First-principles data

## 4H-silicon carbide, complex formed by a gallium-for-silicon substitution and interstitial oxygen, 4H polytype, charge +1, Cs symmetry, local vibrational mode: the highest of 3, mainly a stretch of C-O
r²SCAN results
harmonic ¹⁶O → ¹⁸O isotope shift for the defect O atom: -32.0 cm⁻¹
isotopic shift Δω in the harmonic approximation (¹³C relative to ¹²C at a site 1.31 Å from the O of the defect): -28.4 cm⁻¹

## ZrCl4 on the bare (111) surface of bixbyite Y2O3, molecular adsorption, coverage 0.52 nm⁻²
ωB97M-V//r2SCAN+rVV10 results
remark: not checked against measurements
adsorption energy E_ads (negative = exothermic): -4.09 eV

## freestanding (-111)-oriented monoclinic ZrO2 (P21/c) thin film with a thickness of 5 cation layers, 3 HCl adsorbed on each surface per 44 Å² cell
one-shot HSE06 on r2SCAN+rVV10 orbitals and geometries results
remark: this method missed its lab check; sensitive to the arrangement of H; the k-mesh can miss a band edge
ionization energy from the bulk VBM averaged over both surfaces: 9.50 eV

## bare (110) face of molybdenum, reaction [C4H7O]* + MoCl5 → Cl* + [C4H7O]MoCl4* at a full inhibitor layer of butanal (bound by butanal → C4H7O* + ½ H2; 5.9 per nm²), less one molecule per cell,, cell footprint 1.54 nm², gas pressure set to 10 Pa
transition-state theory on rev-vdW-DF2//r2SCAN+rVV10 results
remark: not checked against measurements; each molecule is taken to wait as the bound ion; from a constrained structure, not a true saddle; the adsorbed precursor is ionized, so this holds only at about one per cell; the rate leaves out the wait in a deeper state, so may be far too fast; the top may be a constrained point on the way into the layer; with estimated vibrations
log10[k(400 °C)/s⁻¹] for the adsorbed precursor state reacting: 8.7

## AlH2(acac) adsorbed on Al/Co-terminated CoAl(110), acac: acetylacetonate
rev-vdW-DF2 results
remark: some starts fell apart, so it may be short-lived
max. Al-H bond length (adsorbate): 1.99 Å

## N-for-O substitution in amorphous In-Ga oxide with 1 In to every 1 Ga, site-averaged, Fermi level at the conduction band minimum (n-type limit), ½N2 and ½O2 references
DD-PBE0 results
remark: a learned potential made the glass; not checked against measurements, and a related check on crystals missed
charged-state formation energy (q = +1): 5.73 eV
charged-state formation energy (q = -1): 3.47 eV

## Ru(0001) with 1 ML of H in fcc hollow sites, reaction SiMe3(NMe2) → C5H14NSi* + H* (by C-H scission; SiMe3(NMe2) = (dimethylamino)trimethylsilane), slab cell with a surface area of 1.01 nm²
optB88-vdW//r2SCAN+rVV10 results
remark: not checked against measurements
reaction energy to the adsorbed products, relative to the separated reactants: 0.39 eV

## amorphous phase of In-Ga-Zn-O with 10:1:1 cation stoichiometry, In atom (bonded to 6 O; 3.31 Å from the defect) at an O vacancy holding one H (charge -1; as H on metal; the missing O was bonded to 3 In; nearest metals In at 2.1 Å, In at 2.2 Å, In at 2.4 Å, Ga at 2.9 Å and In at 3.5 Å)
HSE06 on r2SCAN geometries results
remark: such values missed their lab check, which had only other elements; a learned potential made the glass; it may ionize in a larger cell; metals trap two of the electrons, and in HSE06 such forms are almost never as stable as charge +1; includes a lasting rearrangement of the glass
¹¹⁵In NMR quadrupolar coupling parameter C_Q: -80 MHz

## gaseous GeO(OH)2⁺, doublet, cation of: dihydroxooxogermanium
ωB97X-D3(BJ) results
net atomic charge of germanium in the Hirshfeld scheme: 0.97 e
Hirshfeld (stockholder) charge of the terminal O directly attached to the central Ge: -0.03 e
sum of the O and H Hirshfeld charges in each hydroxo ligand: 0.03 e
Hirshfeld spin population ρ_spin(Ge): 0.04
Hirshfeld ρs of the terminal O at the central Ge: 0.94
spin population of each hydroxido ligand (Hirshfeld): 0.01

## gas-phase reaction Re(CO)4 → Re(CO)3 + CO
r2SCAN-D4//PBE0-D3(BJ) results
remark: not checked against measurements
bond-breaking enthalpy at 298 K: 221.7 kJ/mol

## wurtzite AlN with Mg on 16.7% of the cation sites and Ta on 8.33% of the cation sites, (0001) film at +2% biaxial strain, one quasi-random Al36Mg8Ta4N48 cell, lowest unconstrained path found for polarization reversal in 48 formula units
r2SCAN+rVV10 results
remark: not checked against measurements
transition-state energy for polarization switching, relative to the initial polar state: 72.5 meV per formula unit

## H_i in a-In-Ga-Zn-O (In:Ga:Zn = 1:1:4), charge state q = -1, hydroxyl with r(O–Zn) = 1.98, 1.99 Å and r(H···O) = 2.6 Å to the next O
r²SCAN results
remark: a learned potential made the glass; this method's wavenumbers just missed their lab check
harmonic O–H stretch wavenumber: 3517 cm⁻¹
O–H bond length: 0.973 Å
net Bader charge of H: 0.52 e